Calculated properties

When a (11-20)-oriented film of ZrLiSe2 (approximately 11 Å thick, with S on the outermost Se sites) is calculated with vdW-DF-C09, the electronic density of states near the Fermi level (within about 0.2 eV) is 0.375 states/eV per atom.

When hexagonal Al3AuY3Si2 (10-10) [P-62m] (6.0-Å-thick slab) is calculated with DFT (LDA) (remark: doubtful: it includes the strain energy of another functional's geometry), the surface energy per unit area is 1.39 J m⁻².

We ran DFT-PBEsol on Ir substituting for Pt in Pt2PdAl [P4/mbm] (1 in 16) and found that its length of lattice vector a is 5.302 Å, its lattice constant c is 4.140 Å, its doped-site bond distance d_avg, averaged over the 13 nearest neighbours is 2.783 Å and its relative change in volume per atom is -0.170 %.

We ran HSE06+D3(BJ) on Bi substituting for Mo in MoVS2Se2 [P-6m2] (1 in 4) and found that its net spin magnetization integrated over the cell is 8.329 μB and its maximum atom-resolved spin moment is 1.428 μB.

We ran DFT-r2SCAN on a neutral Mo-on-Ta antisite (site 1 of 2) in Ta2MoAlN2 [P4/nmm] (48-atom cell) and found that its mean radial displacement of the defect's first coordination shell (positive outward) is 0.005 Å and its maximum host-atom displacement is 0.058 Å.

When Al substituting for Ge in Hf4SnGe [P4/mcc] (25% Al) is calculated with HSE03, the electronic density of states near the Fermi level (within about 0.4 eV) is 0.398 states/eV per atom.

When rock-salt UAs (001) (17.1-Å-thick slab) is calculated with rVV10 (remark: doubtful: it includes the strain energy of another functional's geometry), the surface energy per unit area is 1.03 J m⁻².

When rhombohedral Ag3Mg4Ge (11-20) [R-3m] (11.6-Å-thick slab) is calculated with HSE12s, the E_vac − E_F is 4.00 eV.

When trigonal Al3Pt2 (11-20) [P-3m1] (6.3-Å-thick slab) is calculated with rMS-RPBEl (remark: doubtful), the electronic density of states near the Fermi level (within about 0.2 eV) is 0.320 states/eV per atom.

We ran DFT-r2SCAN on the (100) surface of Ta2NbMo5 [I4/mmm] (9.0 Å film) and found that its electronic density of states near the Fermi level (within about 0.2 eV) is 0.749 states/eV per atom.

We ran r²SCAN+rVV10 on triclinic NiY6Br10 [P-1] and found that its cell volume per atom is 30.2 Å³/atom.

We ran v2-sregTM on a neutral ruthenium vacancy (site 2 of 2) in tetragonal PdRu3Ti8 [P4/mmm] (48-atom supercell) and found that its electronic density of states near the Fermi level (within about 0.4 eV) is 0.920 states/eV per atom.